Computed values

According to HISS, La replacing Hf near the interface of an amorphous HfO2 layer on amorphous SiO2 (0.4 Å into the amorphous SiO2 from interface 2, at a site bonded to 7 O) (remark: one site in one model; shallow levels aren't counted) has a stable charge q between the valence and conduction band edges of a-HfO2 of -1 e.